| Formula | Symmetry | Case | Functional | Remark | Result |
|---|---|---|---|---|---|
| UOS | P4/nmm | (100)-oriented surface, 3.7 Å thick film | PBEsol+SOC | doubtful | computed band gap 0.0 eV |
| SrMgAu | Pnma | (010) surface, 6.7 Å film | DFT-r2SCAN | - | density of states within about 0.2 eV of the Fermi level 0.642 states/eV per atom |
| IrRhNi2Al4 intermetallic | P4/mmm | Fe_Ni center, substitution level 1/8 | DFT-PBEsol | - | substitution energy 0.4 eV |
| nickel vanadium oxide NiVO4 | C2/m | (001)-oriented surface, 6.0 Å thick film | r2SCAN+rVV10 | - | largest spin moment on one atom 0.940 μB |
| Ba2Sr2Ca3 | P-1 | (001) surface, 17.4 Å film | DFT-PBEsol | - | density of states within about 0.2 eV of the Fermi level 1.400 states/eV per atom |
| ZrIr2Zn intermetallic | Fm-3m | (110)-oriented surface, 4.4 Å thick film | HSE12+SOC | doubtful: it includes the strain energy of another functional's geometry | surface energy 2.2 J/m2 |
| Ti3WCo2 | P4/mmm | (101) surface, 11.5 Å film | DFT-r2SCAN | - | work function 4.1 eV |
| MgFe6Ge6 | P6/mmm | - | PBEsol+DMFT | - | largest lasting moment of a d shell in the paramagnet 1.258 μB; largest instantaneous moment of a d shell 2.048 μB |
| Nb2W8Mo intermetallic | C2/m | (001)-oriented surface, 6.8 Å thick film | DFT-HSE06 | - | computed band gap 0.0 eV |
| calcium copper sulfide CaCu3S3 | R-3 | Sc_Ca center, substitution level 1/8 | DFT (LDA) | doubtful: it includes the strain energy of another functional's geometry | substitution energy -0.5 eV |
| Na2TlSbI6 | R3 | neutral V_Na center (site 1 of 2), 30-atom supercell, referenced to the pure elements | DFT-PBEsol | - | defect formation energy 3.1 eV |
| rubidium calcium chloride RbCaCl3 | P4/mbm | (100)-oriented surface, 11.1 Å thick film | DFT-PBEsol | - | electron affinity 2.2 eV |
| zirconium germanide Zr2Ge | P31m | neutral V_Zr center (11-fold site), in the germanium-rich limit, using a cell of 27 atoms | optB88-vdW | doubtful: it includes the strain energy of another functional's geometry | defect formation energy 2.2 eV |
| potassium copper oxide K2CuO2 | - | (110) thin film, thickness t ≈ 11 Å (ordered-cell indices), Ni substitution at the outermost Cu sites | DFT-r2SCAN | - | net moment 0.3 μB/atom |
| magnesium lanthanum copper phosphide MgLaCuP2 | P3m1 | (11-20)-oriented surface, 6.2 Å thick film | DFT-HSE06 | - | electron affinity 3.2 eV |
| Au8Ga3Sn2 | C2/m | Si substituting for Ga (8-fold site), 1 in 6 | DFT-r2SCAN | - | density of states within about 0.4 eV of the Fermi level 0.297 states/eV per atom |